Task: estimate the MACE-MPA-0 (machine-learned potential) result for rhombohedral YCuOS [R-3m].
Answer: bulk modulus 90 GPa